Simulation summary

Compound & Symmetry & Functional & Result \\
\hline
Sc$_{2}$PbSe$_{4}$ & Pnma, orthorhombic & hybrid DFT (HSE06) & calculated minimum direct energy gap 2.20 eV; calculated band gap with SOC 1.75 eV; calculated spin-orbit-corrected direct band-gap energy 2.05 eV \\
Rb$_2$Ti(IO$_3$)$_6$ & R$\bar{3}$ & hybrid DFT (HSE06) & calculated minimum direct energy gap 4.16 eV; calculated band gap with SOC 3.98 eV; calculated spin-orbit-corrected direct band-gap energy 4.14 eV \\
Ge2SiSe6 & C2/c & hybrid DFT (HSE06) & calculated minimum direct energy gap 1.99 eV; calculated band gap with SOC 1.99 eV \\
ReCa$_{2}$LiN$_{4}$ & P2$_{1}$/m, monoclinic & hybrid DFT (HSE06) & calculated minimum direct energy gap 2.78 eV; calculated band gap with SOC 2.74 eV; calculated spin-orbit-corrected direct band-gap energy 2.79 eV \\